Computed values

When N substituting for O (site 1 of 6) in La3LuO6 (Pm) (1 in 18) is calculated with DFT-HSE06, the ΔE_sub is 5.5 eV. When La2Ta4Si3GeC2 (No. 107) is calculated with DFT-PBEsol, the average DOS within approximately ±0.4 eV of the Fermi level is 0.529 states/eV per atom and the E_mix (ref. LaTa2Si2C and LaTa2Ge2C, both P4/mmm) is -0.648 meV/atom. We ran DFT-HSE06 on Mn substituting for Cr in Ta2CrB2 (P4/mbm) (1 in 6) and found that its ΔE_sub is 0.6 eV. When Sc4HfN5 (Immm) is calculated with PET-OMAD-S (machine-learned potential), the lowest zone-center optical phonon frequency (negative if imaginary) is 136.7 cm^-1. We ran DFT-HSE06 on a neutral Se vacancy (site 2 of 2) in Sc4GeSe3 (I4/mmm) (32-atom cell, from the pure elements) (remark: doubtful: it includes the strain energy of another functional's geometry) and found that its defect formation enthalpy ΔH_f is 4.2 eV. We ran DFT-HSE06 on a Si dopant on a Ga site in In5Ga3As8 (No. 156) (substitution level 1/6) and found that its calculated energy separation between the highest filled and lowest empty states is 0.000 eV. We ran DFT-r2SCAN on Zr2TiVN4 (11-20) (No. 160) (slab thickness = 6.2 Å) and found that its average DOS within approximately ±0.2 eV of the Fermi level is 0.505 states/eV per atom. When a neutral Ga-on-As antisite (site 3 of 5) in Ga7PAs5Sb (No. 8) (42-atom host supercell) is calculated with DFT-r2SCAN, the mean outward NN displacement Δr around the defect is -0.025 Å and the max. displacement of host atoms is 0.054 Å. When Sc4SbBi3 (P2/c) is calculated with DFT-PBEsol, the formation enthalpy is -0.8 eV per atom. When Sr8TeSe5 (No. 12) is calculated with DFT-r2SCAN, the average DOS within approximately ±0.4 eV of the Fermi level is 0.231 states/eV per atom and the E_mix (ref. Sr4Te3 and Sr4Se3, both R-3m) is 11.37 meV/atom. We ran r2SCAN+D3(BJ) on TaMoN (Cm) and found that its average DOS within approximately ±0.2 eV of the Fermi level is 0.580 states/eV per atom and its Fermi velocity averaged over the Fermi surface is 3.716 10⁵ m/s. We ran DSH on Hg substituting for Al (site 1 of 2) in In3AlN4 (Pm) (1 in 4) and found that its total magnetic moment per cell is 1 μ_B and its highest spin moment of any atom is 0.466 μ_B. When a Fe dopant on a Zn site in InGaZnO4 (No. 160) (substitution level 1/4) is calculated with DFT-r2SCAN, the unit cell dimension a is 3.321 Å, the cell length c is 25.78 Å and the atomic volume change ΔΩ/Ω_0 is 0.709 %. When a neutral Nb vacancy in a sheet of Nb3Br8 (33-atom cell) is calculated with DFT-PBEsol (remark: doubtful: the average over energy may be far from the value at the Fermi level itself, and can even change the other way), the average DOS within approximately ±0.4 eV of the Fermi level is 0.305 states/eV per atom. When a neutral Kr interstitial in CaTlSbCl6 (No. 149) (27-atom host supercell) is calculated with DD-RSH-CAM, the calculated largest spacing between adjacent energy levels near the Fermi level is 5.163 eV and the calculated energy separation between the highest filled and lowest empty states is 5.163 eV. When Hf2RuSi2 (010) (No. 12) (slab thickness = 4.0 Å) is calculated with DFT-r2SCAN, the mean nearest-neighbor separation is 2.520 Å, the slab thickness between the outermost nuclei is 2.633 Å and the shortest nearest-neighbor distance is 2.406 Å.